Computed values

thermal ALD of CoSi on Co/Si-terminated CoSi(100) from CoCp2, then SiH3CH3, doses: 10 Pa for 2 s then 100 Pa for 10 s, with 5 s purges by a mean-field microkinetic model on rev-vdW-DF2 (worse than guessing on published processes) (remark: this model missed its lab check; growth from the precursor alone may be false; the model has no sink for the precursor's carbon, so any that stays limits growth; no growth of CoSi, with solid C favoured; that may be false, as this functional puts deposition too far uphill; not yet steady) -> net Co GPC at 300 °C 0.00 atoms/nm², net Si GPC at 300 °C 0.0063 atoms/nm²
Co2(CO)8/SiH2I2 thermal ALD of CoSi2 (Co2(CO)8 dosed first) on Co/Si-terminated CoSi2(110), doses: 10 Pa for 2 s then 100 Pa for 10 s, with 5 s purges by a mean-field microkinetic model on rev-vdW-DF2 (worse than guessing on published processes) (remark: this model missed its lab check; growth from the precursor alone may be false; the model has no sink for the precursor's carbon, so any that stays limits growth; no growth of CoSi2, with solid C favoured; that may be false, as this functional puts deposition too far uphill; a gap in growth may be false, as a full layer can jam in the model) -> net Co GPC at 200 °C 0.13 atoms/nm², net Si GPC at 200 °C 0.00 atoms/nm²
thermal ALD of Co on Co(0001) from Co(acac)2, then (CH3)3CNH2, doses: 10 Pa for 2 s then 100 Pa for 10 s, with 5 s purges, acac: acetylacetonate by a mean-field microkinetic model on r2SCAN+rVV10//rev-vdW-DF2 (worse than guessing on published processes) (remark: this model missed its lab check; the model has no sink for the precursor's carbon, so any that stays limits growth; the precursor may be bound too weakly, as this method favours another spin; saturation is unsure, as dense layers rebuild the surface; no growth of Co, with solid C favoured; that may be false, as this functional puts deposition too far uphill) -> net Co GPC at 100 °C 0.00 atoms/nm², net Co GPC at 200 °C 0.00 atoms/nm², net Co GPC at 300 °C 0.00 atoms/nm², net Co GPC at 400 °C 0.00 atoms/nm²